{"compound": "amorphous oxide of Ga and Zn in the atomic ratio 1:5", "system": "Zn atom (bonded to 4 O; 2.53 Å from the defect) at an O vacancy (charge +2; the missing O was bonded to 4 Zn; nearest metals Zn at 1.6 Å, Zn at 1.9 Å, Zn at 2.2 Å, Zn at 2.5 Å and Zn at 3.1 Å)", "method": "HSE06 on r2SCAN geometries", "remark": "such values missed their lab check; a learned potential made the glass; includes a lasting rearrangement of the glass", "⁶⁷Zn quadrupolar coupling constant C_Q [MHz]": 21.9}
{"compound": "amorphous oxide of Ga and Zn in the atomic ratio 1:1", "system": "Zn atom (with a share of the trapped electrons; neighbours O at 1.85 and 2.33 Å; nearest metal Ga at 2.40 Å; 2.17 Å from the defect) at an O vacancy holding one H (charge -1; as H on metal; the missing O was bonded to 2 Ga and 1 Zn; nearest metals Ga at 1.7 Å, Ga at 2.0 Å, Zn at 2.2 Å, Ga at 3.6 Å and Ga at 3.6 Å)", "method": "LAK on r2SCAN geometries", "remark": "such values missed their lab check; a learned potential made the glass; metals trap two of the electrons", "⁶⁷Zn quadrupolar coupling constant C_Q [MHz]": -54.0, "EFG asymmetry parameter η": 0.42}